Simulation summary

| Formula | Space group | Functional | Result |
|---|---|---|---|
| Sr12Bi4PN3 | Im-3m | r²SCAN+rVV10 | B0 44 GPa |
| sodium lead vanadium oxide (NaPbVO5) | C2/c | r²SCAN shifted to the HSE06 gap | direct-transition absorption onset at α = 1 × 10⁴ cm⁻¹ 3.21 eV; calculated onset–gap separation (E_onset − E_gap) 0.36 eV; direct-transition absorption onset at α = 10 × 10⁴ cm⁻¹ 3.89 eV; direct-transition absorption coefficient α(589 nm) 0.00 per μm; ideal PCE at 0.5 μm absorber thickness (direct transitions only) 2.6 % |
| TiTaCrMn intermetallic | F-43m | DFT (r2SCAN) | Ti 3d electron count per atom (filled states) 2.9; occupied Ti 3d band centre relative to EF -1.80 eV; Ta 5d electron count per atom (filled states) 4.1; occupied Ta 5d band centre relative to EF -2.30 eV; Cr 3d electron count per atom (filled states) 5.2; occupied Cr 3d band centre relative to EF -1.83 eV |
| Ti4Co5Ga intermetallic | P4/mmm | DFT (r2SCAN) | Ti 3d PDOS at EF (states/eV/Ti atom) 0.66; Co 3d PDOS at EF (states/eV/Co atom) 0.23; Ga 4s PDOS at EF (states/eV/Ga atom) 0.029; Ga 4p PDOS at EF (states/eV/Ga atom) 0.21 |